Ga2Al2SbP3 [Pm] / r²SCAN (remark: doubtful: it includes the strain energy of another functional's geometry) / mixing energy relative to GaAlSb2 and GaAlP2 in the R3m structure 52.11 meV atom⁻¹